Computed values

Q: What does transition-state theory on optB88-vdW//r²SCAN+rVV10 give for the reaction Hf(OtBu)4 → C16H35HfO4* + H* (by C-H scission; Hf(OtBu)4 = tetrakis(tert-butoxo)hafnium) on clean C54-TiSi$_{2}$(001) (in-plane cell area 1.57 nm², pressure of the gas 10 Pa) (remark: r2SCAN+rVV10 missed its lab check on sticking probabilities; the slab has a lower form; with estimated vibrations)?
A: The Arrhenius E$_{a}$ of the reaction from the adsorbed state at 250 °C is 0.75 eV, the log10 of the forward rate constant from the adsorbed state (s⁻¹) at 250 °C is 5.0, the decadic logarithm of the reverse reaction rate constant, k in s⁻¹, at 250 °C is 9.6 and the log10 of the reactive sticking probability at 250 °C is 0.0.

Q: What does LAK on r²SCAN geometries give for an O atom (bonded to 2 Ga and 2 Zn; 3.80 Å from the defect) at interstitial H (charge -1; as H on metal; nearest metals In at 1.8 Å, Zn at 2.2 Å, Zn at 2.9 Å, Zn at 2.9 Å and Ga at 3.1 Å) in amorphous In-Ga-Zn-O (In:Ga:Zn = 1:3:2) (remark: such values missed their lab check; a learned potential made the glass; usually not the lowest form at this charge; includes a lasting rearrangement of the glass)?
A: The ¹⁷O C_Q is 3.85 MHz.

Task: estimate the r²SCAN+rVV10 result for (2,4-dimethylpentadienyl)(ethylcyclopentadienyl)ruthenium adsorbed on a full inhibitor layer of acetylacetone (enol) (bound by Hacac + NH2* → C5H7O2* + NH3; 3.4 per nm²) on a-Si$_{3}$N$_{4}$ with 4.3 NH$_{2}$/nm² and 4.3 NH/nm² (surface cell area 1.16 nm²) (remark: one patch of a glass that a learned potential made; the slab has a lower form).
Answer: d(H_mol···O_inh), shortest 2.45 Å, z(Ru, precursor) − z(top heavy atom, undisturbed layer) 2.2 Å and adsorbate net charge from Bader analysis 0.01 e

Task: estimate the r²SCAN+rVV10 result for a free-standing (100) film of 6 cation layers cut from antipolar orthorhombic (Pbca) HfO2 (indexed on a 10.0 × 5.2 × 5.0 Å cell, with 1 H2O taken up on each face per 26 Å² cell) (remark: not checked against measurements).
Answer: average bond length of surface OH bridging 2 metal atoms 2.09 Å and average Bader charge on surface OH groups coordinated to 2 metal atoms -0.66 e

Q: What does RPBE give for Ag solute at the Σ13 (431)/[-111] symmetrical tilt grain boundary of fcc Cu (1 solute atom per 0.98 nm²) (remark: the same calculation in r2SCAN missed its lab check)?
A: The solute binding energy at the most stable site relative to a substitutional site in bulk Cu, negative if bound is -0.53 eV.

Task: estimate the PBEsol (partly with r²SCAN force constants) + T-matrix and Boltzmann transport result for Ge$_{\mathrm{Ga}}$ in ZnInGaO$_{4}$ in R3m, rhombohedral (ordered structure, +1 charge state, defect concentration 1×10²⁰ cm⁻³, electron-phonon scattering neglected) (remark: the same calculation in r2SCAN missed its lab check on dopants that give free carriers; the defect's scattering is probably a little low; the real, disordered material conducts heat much less well).
Answer: ⟨τ$_{ph}$-def⁻¹⟩ at 0.5 THz 0.0025 ns⁻¹, ⟨τ$_{ph}$-def⁻¹⟩ at 1 THz 0.035 ns⁻¹, ⟨τ$_{ph}$-def⁻¹⟩ at 1.5 THz 0.15 ns⁻¹, ⟨τ$_{ph}$-def⁻¹⟩ at 2 THz 0.56 ns⁻¹, ⟨τ$_{ph}$-def⁻¹⟩ at 3 THz 8.0 ns⁻¹ and ⟨τ$_{ph}$-def⁻¹⟩ at 4 THz 8.8 ns⁻¹

Task: estimate the r²SCAN+rVV10 result for the band of the symmetric Si-H stretch of SiH2 bonded to two Si (one mode per cell) at the reacting site after the step Si2H6(g) → Si2H5* + H* (at the two atoms of one dimer (bare Si and bare Si)) on Si(001)-2×1 with adsorbed H on all spectator sites (2.4 nm² surface cell) (remark: the product may have lower forms).
Answer: harmonic vibrational wavenumber ν̃ 2169 cm⁻¹, Morse estimate of the anharmonic vibrational wave number 2090 cm⁻¹ and ω$_{harm}$ (D in place of H) 1553 cm⁻¹

Task: estimate the ωB97M-V without VV10//ωB97X-D3(BJ) result for gaseous TaCl4(O2CH) (name: tetrachloro(formato)tantalum).
Answer: net dipole moment 1.81 D

Task: estimate the r²SCAN+rVV10 result for polar orthorhombic (Pca21) HfO2 with Be on 3.12% of the cation sites and compensating vacancies on 1.56% of the O sites ((111) film at 0% biaxial strain, one quasi-random Hf31BeO63 cell) (remark: not checked against measurements).
Answer: unit-cell parameter a 5.238 Å, lattice constant b 5.030 Å and cell length c 5.025 Å

Task: estimate the scalar-relativistic ωB97M-V result for an isolated system of two neutral magnesium atoms (zero of energy at infinitely separated atoms, lowest electronic state obtained) (remark: not checked against measurements).
Answer: potential energy of interaction with the atoms 0.1 Å apart 10774.5 eV, potential energy of interaction with the atoms 0.125 Å apart 7569.6 eV, potential energy of interaction with the atoms 0.15 Å apart 5598.8 eV, potential energy of interaction with the atoms 0.2 Å apart 3347.9 eV, potential energy of interaction with the atoms 0.25 Å apart 2126.8 eV and potential energy of interaction with the atoms 0.3 Å apart 1409.5 eV

Q: What does LDA give for a periodic (001) heterostructure of rutile-structured TiO$_{2}$ and GeO$_{2}$ (alternating 3 and 3 cation planes, zero stress, space group Amm2, ideal rutile axes with a ≤ b) (remark: not checked against measurements; undoped rutile TiO2 comes out much too soft)?
A: The average Ti polar off-centering along a is 0.081 Å, the b component of the average Ti polar displacement is 0.081 Å and the average polar displacement of Ti along c is 0.000 Å.

Task: estimate the r²SCAN on r²SCAN+rVV10 geometries result for an O atom (bonded to C, and to Si of the surface) of intact adsorbed acetone on dehydrated a-SiO$_{2}$ (strained, exposed Si sites, 1.4 free OH nm⁻²) (θ = 0.69 nm⁻²) (remark: one small patch, and a learned potential made the glass; the surface is metastable, as it has a lower form; at best metastable, as a reacted form is lower; less sure, as electrons probably drifted into a level that the hole pulls down).
Answer: QTAIM charge of O in the presence of the core hole, including the hole's charge -0.76 e and adsorbate's uptake of Bader electrons in response to core ionisation (overstates the charge transfer) 0.16